DFT results

| Compound | Symmetry | Case | Method | Remark | Formation energy [eV] |
|---|---|---|---|---|---|
| ordered Zr$_{0.5}$Ti$_{0.5}$N | I4$_1$/amd, #141 | neutral titanium on the zirconium site (Ti$_{Zr}$), 32-atom supercell, elemental reference states | MS-B86bl | doubtful: it includes the strain energy of another functional's geometry | 0.01 |
| Sc$_2$IrInO$_8$ | Cmmm, #65 | neutral interstitial lithium atom (Li$_{i}$), 24-atom supercell, elemental reference states | PBEsol | - | -3.02 |
| SnSi$_{11}$ | P31m, #157 | neutral silicon vacancy defect (Vac$_{Si}$) (site 5 of 5), silicon-rich, 36 atoms/cell | HSE06 | doubtful: it includes the strain energy of another functional's geometry | 4.19 |
| WMo$_3$S$_6$Te$_2$ | P$\bar{6}$m2, #187 | neutral molybdenum self-interstitial (Mo$_{i}$), 36-atom supercell, elemental reference states | r²SCAN+rVV10 | doubtful: the cells may differ in a second way, such as a distortion that only some of them made, so their differences needn't come from the stated change | 2.71 |
| FeCo$_2$PdNi$_4$ | P$\bar{4}$m2, #115 | neutral nickel on the iron site (Ni$_{Fe}$), 32-atom supercell, elemental reference states | BEEF-vdW | doubtful: it includes the strain energy of another functional's geometry | 0.28 |
| InB$_5$P$_3$As$_3$ | Cm, #8 | neutral indium on the arsenic site (In$_{As}$) (next to 2 B), 36-atom supercell, elemental reference states | PET-MAD-S 1.6 (machine-learned potential) | - | 1.50 |
| SrScPO | Pmc2$_1$, #26 | neutral oxygen vacancy defect (Vac$_{O}$), 32-atom supercell, elemental reference states | MACE-MPA-0 (machine-learned potential) | - | 6.81 |
| LaY$_2$ScIn$_4$ | R$\bar{3}$m, #166 | neutral scandium vacancy defect (Vac$_{Sc}$), 32-atom supercell, elemental reference states | PBEsol | - | 1.41 |
| Ru$_3$Pd$_2$Ni$_3$Ge$_8$ | Pm, #6 | neutral ruthenium self-interstitial (Ru$_{i}$), 32-atom supercell, elemental reference states | r²SCAN-L | doubtful: it includes the strain energy of another functional's geometry | 2.97 |
| Ba$_3$Fe$_2$SnO$_9$ | P4/mmm, #123 | neutral barium vacancy defect (Vac$_{Ba}$) (site 2 of 2), 30-atom supercell, elemental reference states | r²SCAN-L | doubtful: it includes the strain energy of another functional's geometry | 8.92 |
| Cs$_2$SrMgBi$_2$ | P$\bar{4}$m2, #115 | neutral bismuth self-interstitial (Bi$_{i}$), 24-atom supercell, elemental reference states | r²SCAN+rVV10 | - | 0.68 |
| InP | - | neutral phosphorus vacancy defect (Vac$_{P}$), indium-rich, 32 atoms/cell | PBEsol | - | 2.28 |